DFT results

HSE06@PBE predicts that ordered Ga$_{1.5}$Al$_{0.5}$BN$_3$ [Cm] (at p = 8 GPa) has a calculated smallest direct gap of 4.387 eV. DFT-PBE gives Ag$_5$PS$_4$Cl$_2$ [Amm2] (-1.6% (010) biaxial strain) a calculated smallest direct gap of 1.627 eV. Experimentally, unstrained PbCl2 (orthorhombic, Pnma) has a band gap of 4.86 eV (5 K, from n=1 and n=2 excitons, assumed hydrogenic, exciton series). PBE0@PBE gives orthorhombic PbCl$_2$ (+4.5% (001) biaxial strain) a calculated smallest direct gap of 5.600 eV. DFT-PBE predicts that scheelite-type CaWO$_4$ has a calculated smallest direct gap of 4.146 eV. DFT-PBEsol predicts that the calcium zirconium oxide Ca$_3$Zr$_2$O$_7$ [I4/mmm] has a calculated smallest direct gap of 3.355 eV. In experiments on BaTiO3 (P4mm), the smallest direct gap is 3.05 eV (tetragonal, single crystal, 298 K, from k^2 extrapolation, optical absorption edge). GW (G0W0@PBE) gives tetragonal perovskite BaTiO$_3$ a calculated smallest direct gap of 3.706 eV. HSE06@PBE predicts that ordered MoS$_{0.5}$Se$_{1.5}$ [P$\bar{3}$m1] has a calculated smallest direct gap of 1.831 eV. DFT-PBE predicts that the magnesium lanthanum titanium oxide MgLa$_2$TiO$_6$ [R$\bar{3}$] has a calculated smallest direct gap of 3.322 eV. HSE06@PBE gives the indium aluminum oxide InAlO$_3$ [R32] a calculated smallest direct gap of 4.508 eV. DFT-HSE06 predicts that the platinum sulfide PtS$_2$ [P$\bar{3}$m1] ([11$\bar{2}$0] axis strained uniaxially by -1.5%) has a calculated smallest direct gap of 1.375 eV. DFT-PBE gives Ge$_3$N$_4$ [I$\bar{4}$3d] a calculated smallest direct gap of 1.498 eV. DFT-HSE06 gives the lead mercury zinc telluride PbHgZnTe$_3$ [P3m1] a calculated smallest direct gap of 1.108 eV. When Nb2O5 (orthorhombic, Pbam) is measured, the band gap is 3.5 eV. DFT (LDA) gives the niobium oxide Nb$_2$O$_5$ [Pmmn] (remark: doubtful) a calculated smallest direct gap of 2.641 eV. WC predicts that the lithium oxide Li$_2$O [Fm$\bar{3}$m] (at p = 16 GPa) has a calculated smallest direct gap of 6.398 eV. GLLB-SC gives GeF$_2$ [Pnma] a calculated smallest direct gap of 6.838 eV. DFT (LDA) gives Al$_3$PAs$_2$ [I$\bar{4}$m2] a calculated smallest direct gap of 1.697 eV. HSE06@PBE predicts that K2NiF4-type Ba$_2$SnO$_4$ (+1.5% (001) biaxial strain) has a calculated smallest direct gap of 4.568 eV. DFT-PBEsol gives ordered Hg$_{0.5}$Zn$_{0.5}$S$_{0.75}$Se$_{0.25}$ [Pm] (lattice parameters set to Cd$_2$Zn$_2$S$_3$Se values) (remark: doubtful: the gap is so narrow that the bands may be crossed or inverted) a calculated smallest direct gap of 0.026 eV. DFT-PBE predicts that the scandium tantalum oxide ScTaO$_4$ [Cmmm] has a calculated smallest direct gap of 2.660 eV. DFT-r2SCAN gives InGaAl2N4 [Pm] a calculated smallest direct gap of 2.117 eV. HSE06@PBE gives the aluminum niobium oxide AlNbO$_4$ [Imm2] a calculated smallest direct gap of 5.713 eV. HSE06@PBE gives a sheet of InS a calculated smallest direct gap of 2.495 eV. HSE06@PBE predicts that SnGe$_2$SeTe$_2$ [P3m1] has a calculated smallest direct gap of 0.458 eV. HSE06@PBE predicts that SnSi$_5$Ge$_6$ [Pm] (+1.6% [100] uniaxial strain, lateral dimensions fixed) has a calculated smallest direct gap of 0.841 eV. PBE0@PBE gives LiBiSeTe [Pmn2$_1$] ([001] axis strained uniaxially by +2%) a calculated smallest direct gap of 2.114 eV. DFT-HSE06 predicts that the cadmium chromium oxide CdCrO$_4$ [I4$_1$/amd] has a calculated smallest direct gap of 3.505 eV. DFT-PBEsol predicts that Na2SiO3 [Cmc21] (+2.4% biaxial strain in the (010) plane, other dimensions held) has a calculated smallest direct gap of 3.964 eV. GW (G0W0@PBE) gives ordered Mg$_{0.75}$Zn$_{0.25}$S [Pm$\bar{3}$m] (remark: doubtful: the step to a band edge, which was taken from another method's bands, may not hold here) a calculated smallest direct gap of 1.367 eV. DFT-HSE06 gives Ge5SeTe4 [I4/mmm] a calculated smallest direct gap of 0.426 eV. HSEsol predicts that YGaAl2N4 [P3m1] (-2% uniaxial strain along [0001]) has a calculated smallest direct gap of 3.594 eV. HSE06@PBE predicts that ZnSiSe3 [Cm] (at 1.5 GPa) has a calculated smallest direct gap of 1.198 eV. BLYP predicts that the barium yttrium tantalum fluoride Ba$_2$YTaF$_{12}$ [C222] has a calculated smallest direct gap of 4.795 eV.